Within GGA-PBEsol, 2H-CuAlO2 (P63/mmc) (-2.4% biaxial strain in the (11-20) plane) is found to have a strain energy per atom of 18.24 meV/atom and a mean in-plane normal stress in the tension-positive convention of -12.73 GPa.
Y<sub>3</sub>Fe<sub>2</sub>Zn (P4/mmm, no. 123) was studied in r²SCAN, where its volume per atom equals 22 Å3/atom.